Q: What does r²SCAN+rVV10, averaged at 300 K give for Lu2CBr2 in R-3m?
A: The mean hole mass is 1.56 mₑ.

Task: estimate the GGA-PBEsol result for ThSnSe in P4/nmm.
Answer: logarithmic mean energy of the phonons that couple 13.5 meV and product of λ and the phonons' mean square energy 43 meV²

Q: What does G₀W₀@r²SCAN (with r²SCAN's spin-orbit coupling added) give for BiSBr in P3m1?
A: The computed least direct gap by G0W0 with spin-orbit coupling is 1.70 eV and the computed excess of the least direct gap over the band gap by G0W0 with spin-orbit coupling is 0.02 eV.

Task: estimate the r²SCAN+rVV10 result for ZrSF in Pmmn.
Answer: density 4.20 g/cm³, energy above competing phases 162 meV/atom, cohesive energy 5.96 eV/atom and states at Fermi level 0.23 per eV per atom

Task: estimate the a switching path (energies and Berry phases in r²SCAN) result for AlGeF5 in P21.
Answer: ideal switching field 46.0 MV/cm

Task: estimate the r²SCAN result for Li2MgAl in F-43m.
Answer: width of the clear window above the lowest plasmon 0.15 eV, width of the hyperbolic range of photon energy 0.00 eV, chroma C* 15, lightness L* 82, redness a* -10 and yellowness b* -10

Q: What does Boltzmann equation in r²SCAN give for LaMoN3 in R3c (temperature: 300, grain: 50)?
A: The mean lattice thermal conductivity at 300 K by the Boltzmann equation in r2SCAN is 5.22 W/(m K) and the lattice thermal conductivity in r2SCAN at 300 K in grains of 50 nm is 3.5 W/(m K).

Task: estimate the r²SCAN+rVV10 result for CsPdPtSe3 in C2/m.
Answer: density 6.71 g/cm³, energy above competing phases 1 meV/atom and cohesive energy 3.99 eV/atom